Calculated properties

With r2SCAN, we obtain for the (213) surface of MnAl3 (I4/mmm) a WF of 4.2 eV.
Calculations on hexagonal La2O2S with r2SCAN+rVV10 yield a calculated Eg of 3.3 eV.